At the r2SCAN+rVV10 level, a free-standing (100) slab of polar orthorhombic (Pca21) HfO2 with 6 cation layers (polar axis along c, 4 H2O adsorbed on each surface per 25 Å² cell) (remark: not checked against measurements) shows an E − E_ref (ref.: bulk monoclinic P21/c with isolated H2O at 0 K) of -245.7 meV per cation and an E(parent bulk) − E(monoclinic P21/c bulk) of 44.8 meV per cation.